Calculated properties

DFT-HSE06 run on θ-Al2O3 [C2/m], interstitial Ni, in the lowest form on its migration path (remark: a rival form or path lies close; not checked against measurements) finished: ΔV_rel (q = +2, EF = EV) = 12.3 Å^3, charge-state +2 relaxation volume, Fermi level pinned to the conduction band edge = 26.8 Å^3
DFT-r2SCAN run on α-In2Se3-type monolayer Ga2Se2Te (Se-Ga-Se-Ga-Te, bottom to top), the polar form is the one with its fourfold metal below, in the reversed form with its fourfold metal above, on the polar form's lattice (remark: not checked against measurements) finished: electrostatic potential difference (top vacuum minus bottom vacuum) = 1.458 V